DFT results

- beta-Si3N4 [P6_3/m], Al-C pair (Al_Si–C_Si), charge 0, spin 1/2, about C1 symmetry, nucleus: N with 3 Si at 1.74 to 1.75 Å, 2.82 Å from the atom with the most spin: PBEsol on HSE06 geometries ¹⁴N isotropic hyperfine coupling constant 4.06 MHz, ¹⁴N anisotropic hyperfine constant b (A∥ = a + 2b) 3.74 MHz, ¹⁴N NQCC -1.73 MHz, spin density integrated over the atom's Voronoi cell 0.069 electrons